[LDA] Sr2Au4Ga3Ge (C222, #21), gallium-site indium (4-fold site), 1 of 9 replaced (remark: doubtful: it includes the strain energy of another functional's geometry): substitution energy = 0.20 eV
[BEEF-vdW] Ta2Ru (P-3m1), Os substituting for Ru, 1 in 12: substitution energy = -0.09 eV